DFT results

compound; symmetry; system; functional; remark; result
Hf1 O4 Zr1; P-1; substitutional potassium impurity at the hafnium site, chemically ordered alloy; r²SCAN; -; "number of unpaired electrons per defect of charge +1 0.0; number of unpaired electrons per defect of charge -1 0.0; number of unpaired electrons per defect of charge -2 1; number of unpaired electrons per defect of charge -3 0.0"
O4 Si1 Zr1; I41/amd; substitutional silver impurity at the silicon site; r²SCAN; the spin is unsure; "number of unpaired electrons per defect of charge +2 1; number of unpaired electrons per defect of charge 0 1; number of unpaired electrons per defect of charge -1 0.0; number of unpaired electrons per defect of charge -2 1; number of unpaired electrons per defect of charge -3 0.0"
ferroelectric LiNbO3; R3c; Co on Nb's site; r²SCAN; -; "number of unpaired electrons per defect of charge +5 3; number of unpaired electrons per defect of charge +4 0.0; number of unpaired electrons per defect of charge +3 1; number of unpaired electrons per defect of charge +1 3; number of unpaired electrons per defect of charge -3 3"
MgZnSe2; P-4m2; Nb on Mg's site, an ordered alloy; r²SCAN+rVV10; the spin is unsure; "number of unpaired electrons per defect of charge +3 0.0; number of unpaired electrons per defect of charge +2 1; number of unpaired electrons per defect of charge +1 2; number of unpaired electrons per defect of charge 0 3; local magnetic moment on the Nb atom in charge state +2, within its PAW sphere 0.76 Bohr magnetons; local magnetic moment on the Nb atom in charge state +1, within its PAW sphere 1.43 Bohr magnetons"
GaAl3P4; P-43m; Pd on Al's site, an ordered alloy; r²SCAN; the spin is unsure; "number of unpaired electrons per defect of charge +2 1; number of unpaired electrons per defect of charge -2 1; local magnetic moment on the Pd atom in charge state +2, within its PAW sphere 0.23 Bohr magnetons; local magnetic moment on the Pd atom in charge state -2, within its PAW sphere 0.37 Bohr magnetons"
hexagonal La2O3; -; interstitial manganese; r²SCAN; a lower state may be missing; "number of unpaired electrons per defect of charge -2 1; local magnetic moment on the Mn atom in charge state +5, within its PAW sphere 2.78 Bohr magnetons; local magnetic moment on the Mn atom in charge state +4, within its PAW sphere 2.73 Bohr magnetons; local magnetic moment on the Mn atom in charge state +3, within its PAW sphere 3.56 Bohr magnetons; local magnetic moment on the Mn atom in charge state +2, within its PAW sphere 4.28 Bohr magnetons; local magnetic moment on the Mn atom in charge state +1, within its PAW sphere 3.53 Bohr magnetons"
rhombohedral Sb2Te3; R-3m; substitutional manganese impurity at the antimony site; r²SCAN+rVV10; -; "number of unpaired electrons per defect of charge -1 5; local magnetic moment on the Mn atom in charge state -1, within its PAW sphere 4.34 Bohr magnetons"
Mg1 Se8 Zn7; F-43m; substitutional indium impurity at the zinc site, chemically ordered alloy, 4b site, 4 Se neighbors, mean bond length 2.47 Å; r²SCAN; -; "number of unpaired electrons per defect of charge +1 0.0; number of unpaired electrons per defect of charge 0 1"
zinc-blende GaSb; -; substitutional niobium impurity at the gallium site; r²SCAN+rVV10; the spin is unsure; "number of unpaired electrons per defect of charge 0 2; local magnetic moment on the Nb atom in charge state 0, within its PAW sphere 1.37 Bohr magnetons"
rhombohedral Bi2Se3; R-3m; Co on Bi's site; r²SCAN+rVV10; -; "number of unpaired electrons per defect of charge -1 3; local magnetic moment on the Co atom in charge state -1, within its PAW sphere 2.41 Bohr magnetons"
2H-MoSe2; P63/mmc; interstitial Mn; r²SCAN+rVV10; a lower state may be missing; "number of unpaired electrons per defect of charge +2 5; number of unpaired electrons per defect of charge +1 4; number of unpaired electrons per defect of charge -1 2; local magnetic moment on the Mn atom in charge state +2, within its PAW sphere 4.29 Bohr magnetons; local magnetic moment on the Mn atom in charge state +1, within its PAW sphere 4.08 Bohr magnetons; local magnetic moment on the Mn atom in charge state -1, within its PAW sphere 3.22 Bohr magnetons"
cubic diamond (C); -; substitutional iodine dopant; r²SCAN; the spin is unsure; "number of unpaired electrons per defect of charge +3 0.0; number of unpaired electrons per defect of charge +2 1; number of unpaired electrons per defect of charge +1 0.0; number of unpaired electrons per defect of charge 0 1; number of unpaired electrons per defect of charge -2 1"
YAG (Y3Al5O12); Ia-3d; K on Al's site, on the 16a site with 6 O neighbours at a mean 1.92 Å; r²SCAN; -; number of unpaired electrons per defect of charge +2 0.0
Al4 As1 Sb3; P-43m; substitutional boron impurity at the antimony site, chemically ordered alloy; r²SCAN+rVV10; -; "number of unpaired electrons per defect of charge -1 1; number of unpaired electrons per defect of charge -2 0.0; local magnetic moment on the B atom in charge state -1, within its PAW sphere 0.19 Bohr magnetons"
InAl3As4; P-43m; Ca on In's site, an ordered alloy; r²SCAN; -; "number of unpaired electrons per defect of charge 0 1; number of unpaired electrons per defect of charge -1 0.0"
zinc-blende ZnS; F-43m; B on Zn's site; r²SCAN; -; "number of unpaired electrons per defect of charge +1 0.0; number of unpaired electrons per defect of charge 0 1; number of unpaired electrons per defect of charge -1 0.0"